Computed values

Al5BaSc4 (space group #123) was studied in DFT-r2SCAN, where its mean atoms-in-molecules (AIM) basin volume for Ba equals 27.7 Å^3, its mean atoms-in-molecules (AIM) basin volume for Sc equals 12.9 Å^3 and its mean atoms-in-molecules (AIM) basin volume for Al equals 27.6 Å^3.